First-principles data

bixbyite In2O3, Mo_In–O_i center, charge 0, spin 1/2, on the In site with 6 O at a mean 2.19 Å, about C1 symmetry, nucleus: In with 6 O at 2.12 to 2.22 Å, 3.32 Å from the atom with the most spin by DD-PBE0 on HSE06 geometries (remark: the sign means little, as η is near 1) → quadrupole coupling eQVzz/h of ¹¹⁵In -127 MHz